Computed values

Within GGA-PBEsol, a neutral Fe-on-Ga antisite defect (FeGa) in Fe2NiGa (P4/mmm, tetragonal) (32-atom cell, from the pure elements) is found to have an E_form of 1.14 eV.